ZrTiFe [Imma] was studied in DFT-r2SCAN, where its absorptive part of the interband relative permittivity at 0.5 eV equals 63, its absorptive part of the interband relative permittivity at 0.75 eV equals 60, its absorptive part of the interband relative permittivity at 1 eV equals 46, its absorptive part of the interband relative permittivity at 1.25 eV equals 35, its absorptive part of the interband relative permittivity at 1.5 eV equals 32 and its absorptive part of the interband relative permittivity at 2 eV equals 27.